[r2SCAN+rVV10] low-cristobalite SiO2(101) (single-silanol coverage: 4.9 nm⁻²), band of the C-C stretch of CH3 bonded to C (mixed with the N-C stretch of CH2 bonded to C and N; rock of CH3 bonded to C; the lower in wavenumber of 2 such; one mode per cell) at the reacting site before the step O-Hf(NEtMe)(OH)2* + H2O → O-Hf(OH)3* + HNEtMe (earlier: Hf(NEtMe)4 binds at O-H and loses NEtMe as HNEtMe, then H2O replaces the grafted group's NEtMe with OH, releasing HNEtMe (twice)), A_cell = 1.6 nm²: average length of the stretching bonds = 1.526 Å, Cartesian harmonic force constant k coupling the two atoms along their bond = 17.5 eV/Å², contrib. of named motion to band = 35 %